DFT results

the reaction Ti(CH3CH(CH3)O)2(NH3)* → Ti(CH3CH(CH3)OH)(CH3CH(CH3)O)(NH2)* on N/Ti-terminated TiN(100); r2SCAN+rVV10//rev-vdW-DF2 (remark: the same calculation in rev-vdW-DF2 missed its lab check); E_a from the adsorbed reactant: 1.04 eV
the reaction Si2Cl6* → 2 SiCl3* on Co/Si-terminated CoSi(100); rev-vdW-DF2 (remark: this method missed its lab check); E_a from the adsorbed reactant: 0.24 eV; transition-state energy relative to the gas-phase reactant: -1.50 eV
dissociation of adsorbed CHC to adsorbed CH and C on the Ru(0001) surface with atomic nitrogen preadsorbed at a coverage of 3.9 nm⁻², supercell area of 1.02 nm²; r2SCAN+rVV10//rev-vdW-DF2 (remark: the same calculation in rev-vdW-DF2 missed its lab check on clean surfaces' barriers; the layer rearranges into a higher form than its reference, and a lower one may exist; the search may have missed a lower arrangement of the layer); E_a from the adsorbed reactant: 1.25 eV; reverse barrier height, E_b,rev, from products at infinite separation on the surface: 0.92 eV; ΔE_a,app (covered − clean), with gas-phase reference states: 1.05 eV
the reaction CH3CHCHC* → CH2CHCHC* + H* on Ir(111); r2SCAN+rVV10//rev-vdW-DF2 (remark: the same calculation in rev-vdW-DF2 missed its lab check); E_a from the adsorbed reactant: 0.61 eV
reaction Mo(CH2CHCH2)Cp(CO)2* → Mo(CH2CHCH)Cp(CO)2* + H* on Mo(110) precovered with 11.4 H per nm², supercell area of 1.75 nm²; RPBE//rev-vdW-DF2 (remark: an adsorbed state may be short-lived); E_a from the adsorbed reactant: 0.33 eV
the reaction AlH(CH3)Cl* → AlHCl* + CH3* on Al/Ir-terminated IrAl(110); optB88-vdW//rev-vdW-DF2 (remark: the same calculation in rev-vdW-DF2 missed its lab check; a bond is so stretched that an adsorbate may be little more than its pieces); E_a from the adsorbed reactant: 0.85 eV
reaction Al(N(CH3)2)(iPr-amd)* → Al(N(CH3)2)* + iPr-amd* on Al-terminated θ-CuAl2(001), iPr-amd: N,N'-diisopropylacetamidinate; RPBE//rev-vdW-DF2 (remark: the surface itself rearranges; only an estimate, as no saddle converged); E_a from the adsorbed reactant: 1.63 eV
dissociation of SiI₃N(C(CH₃)(NCH₃))(CH₃)* into SiI₂N(C(CH₃)(NCH₃))(CH₃)* and I* on Si-terminated IrSi(011) (b < a < c setting); RPBE//rev-vdW-DF2 (remark: a lower, chelated state may have been missed; the reactant is unbound in this method, so this means little); E_a from the adsorbed reactant: 0.10 eV
HCO* → CO* + H* on the Si-terminated tetragonal WSi₂(112) surface; r2SCAN+rVV10//rev-vdW-DF2 (remark: the same calculation in rev-vdW-DF2 missed its lab check); E_a from the adsorbed reactant: 1.29 eV
CH₃CHCH₂* → CH₃CHCH* + H* on the N-terminated ε-TaN(10-11) surface; r2SCAN+rVV10//rev-vdW-DF2 (remark: the same calculation in rev-vdW-DF2 missed its lab check); E_a from the adsorbed reactant: 0.86 eV; transition-state energy relative to the gas-phase reactant: -1.52 eV
the reaction CH3CH* → CH2CH* + H* on Mo/Si-terminated tetragonal MoSi2(110); r2SCAN+rVV10//rev-vdW-DF2 (remark: the same calculation in rev-vdW-DF2 missed its lab check); E_a from the adsorbed reactant: 0.66 eV
the reaction CHCHCHCHCH* → CHCHCHCHC* + H* on Co(0001); rev-vdW-DF2 (remark: this method missed its lab check); E_a from the adsorbed reactant: 0.32 eV
surface reaction CH₃CH₂OH_ads → CH₃CHOH_ads + H_ads on single-crystal Cu(111); optB88-vdW//rev-vdW-DF2 (remark: the same calculation in rev-vdW-DF2 missed its lab check); E_a from the adsorbed reactant: 1.41 eV; transition-state energy relative to the gas-phase reactant: 0.85 eV
dissociation of adsorbed CH₃NCH into adsorbed CH₃N and CH on the Si-terminated C54 TiSi₂(111) surface; r2SCAN+rVV10//rev-vdW-DF2 (remark: the same calculation in rev-vdW-DF2 missed its lab check; the surface itself rearranges); E_a from the adsorbed reactant: 0.93 eV
the reaction cyclo[C(CH3)CH2CH2CH2CH2]* → cyclo[C(CH3)CH2CH2CH2CH]* + H* on Pt(111); r2SCAN+rVV10//rev-vdW-DF2 (remark: the same calculation in rev-vdW-DF2 missed its lab check); E_a from the adsorbed reactant: 0.47 eV
MoO(NH₃)Cl₃* → MoO(HCl)(NH₂)Cl₂* on the Mo/N-terminated β-Mo₂N(001) surface; r2SCAN+rVV10//rev-vdW-DF2 (remark: the same calculation in rev-vdW-DF2 missed its lab check); E_a from the adsorbed reactant: 1.44 eV
splitting of chemisorbed SiH₂I₂ into adsorbed SiH₂I and an iodine adatom on Si-terminated CoSi₂(111); RPBE//rev-vdW-DF2 (remark: the reactant is unbound in this method, so this means little); E_a from the adsorbed reactant: 0.57 eV
decomposition of adsorbed Al(CH₃)₂F to adsorbed Al(CH₃)F and adsorbed CH₃ on the Rh(111) surface; rev-vdW-DF2 (remark: this method missed its lab check); E_a from the adsorbed reactant: 0.03 eV; transition-state energy relative to the gas-phase reactant: -1.92 eV
splitting of chemisorbed CNH into adsorbed CN and a hydrogen adatom on Si-terminated Mo₃Si(110); r2SCAN+rVV10//rev-vdW-DF2 (remark: the same calculation in rev-vdW-DF2 missed its lab check); E_a from the adsorbed reactant: 0.86 eV
elementary step CCN* → C2* + N* on the Si-terminated (011) surface of MnP-type RhSi (axes b < a < c); r2SCAN+rVV10//rev-vdW-DF2 (remark: the same calculation in rev-vdW-DF2 missed its lab check); E_a from the adsorbed reactant: 2.59 eV
splitting of chemisorbed AlF₃ into adsorbed AlF₂ and a fluorine adatom on Al-terminated Al₃Ta(110); RPBE//rev-vdW-DF2 (remark: the top lies below the separated reactants or products); E_a from the adsorbed reactant: 0.73 eV; transition-state energy relative to the gas-phase reactant: -1.08 eV
splitting of chemisorbed CH₃CHC into adsorbed CH₂CHC and a hydrogen adatom on Si-terminated TaSi₂(10-12); RPBE//rev-vdW-DF2; E_a from the adsorbed reactant: 0.99 eV
the reaction CCN* → C2* + N* on Al-terminated Al3Ti(110); RPBE//rev-vdW-DF2; E_a from the adsorbed reactant: 1.79 eV
surface reaction CH₃NH₂_ads → CH₂NH₂_ads + H_ads on single-crystal W(110); optB88-vdW//rev-vdW-DF2 (remark: the same calculation in rev-vdW-DF2 missed its lab check); E_a from the adsorbed reactant: 0.79 eV; transition-state energy relative to the gas-phase reactant: -0.61 eV